Simulation summary

| Crystal | System | Theory | Remark | Lattice const. (fixed to the 1L value) [Å] | ΔV (top vacuum − bottom vacuum) [mV] | Vertical 2D polarization (up is positive) [pC/m] |
|---|---|---|---|---|---|---|
| a 3-layer stack of BN in Ab Bc Ab stacking | sites lettered from the bottom, anions in capitals | DFT (LDA) | not checked against measurements | 2.489 | 0.0 | 0.000 |
| a 4-layer stack of WSe2 in AbA BcB CaC AcA stacking | sites lettered from the bottom, anions in capitals | DFT (LDA) | not checked against measurements | 3.252 | -131.7 | -1.166 |